Calculated properties

Compound	Space group	Case	Theory	Remark	Result
wurtzite AlN	P63mc	interstitial Mo	DD-RSH-CAM	a lower state may be missing; a further charge may be stable; the guest may have taken a host atom's site; this method missed its lab check	q$_{max}$ (stable charge states) 5 e
α-quartz GeO$_2$	-	point defect $\mathrm{As_{i}}$	r2SCAN with HSE06 band edges	a lower state may be missing; a charge may not be stable; the carriers may be the host's own	q$_{max}$ (stable charge states) 5 e
sphalerite ZnSe	-	point defect $\mathrm{Ni_{Zn}}$	r2SCAN with HSE06 band edges	a further charge may be stable; this method missed its lab check	q$_{max}$ (stable charge states) 1 e; lower limit of the stable charge states -1 e
normal spinel Al$_2$MgO$_4$	-	point defect $\mathrm{Ge_{Al}}$	r2SCAN with HSE06 band edges	this method missed its lab check	q$_{max}$ (stable charge states) 1 e; lower limit of the stable charge states -1 e